{"compound": "SiH(CH3)3 adsorbed on Si-precovered Ir(111) with 7.8 Si atoms per nm²", "system": "slab area 1.03 × 10⁻¹⁴ cm² per cell", "method": "RPBE//rev-vdW-DF2", "remark": "the same calculation in rev-vdW-DF2 missed its lab check on clean surfaces", "surface binding energy of the adsorbate, Eb (negative if bound) [eV]": 0.22}
{"compound": "GaEt3 adsorbed on aminated monoclinic HfO2(001), with 3.8 bridging NH2 and 3.8 bridging OH per nm²", "system": "0.95 intact molecules per nm²", "method": "RPBE-D3//r²SCAN+rVV10", "remark": "not checked against measurements; the surface is metastable, as it has a lower form", "adsorption energy, negative when adsorption is favourable [eV]": -1.06}
{"compound": "Si2H6 adsorbed on Mo(321) precovered with 10.8 F per nm²", "system": "1.11 nm² cell", "method": "rev-vdW-DF2", "remark": "this method missed its lab check on clean surfaces; an adsorbate has partly split; an adsorbed state may be short-lived; it may split as it lands", "surface binding energy of the adsorbate, Eb (negative if bound) [eV]": -1.31, "change in E_ads with respect to the pristine surface (positive = less strongly bound) [eV]": 1.45}
{"compound": "AlCl2I adsorbed on Al-terminated NiAl(100)", "method": "rev-vdW-DF2", "remark": "this method missed its lab check; some starts fell apart, so it may be short-lived", "surface binding energy of the adsorbate, Eb (negative if bound) [eV]": -2.90, "formation energy ΔEf with respect to solid aluminum and gaseous HCl, HI and H2 [eV]": -5.80}